Simulation summary

At the DFT-HSE06 level, Cs2TeI4 (I4/mmm) shows a formation energy of -1.13 eV/atom.
At the PET-OMAD-S (machine-learned potential) level, Pb3Ir4Ge (Pmm2) shows a formation energy of 0.20 eV/atom.
According to WC, GaAl5Ag12 (P-62m) (remark: doubtful: it includes the strain energy of another functional's geometry) has a formation energy of -0.12 eV/atom.
At the MACE-MPA-0 (machine-learned potential) level, W2Nb4SiGe3 (Amm2) shows a formation energy of -0.30 eV/atom.